Simulation summary

Cs2CrCl4 (space group I4/mmm), -1% biaxial strain in the (001) plane by SevenNet-l3i5 (machine-learned potential) → mean atomic volume 32.1 Å³ per atom
Al4P3As (space group P-4m2) by GGA-PBEsol → electron effective mass 0.31 m_0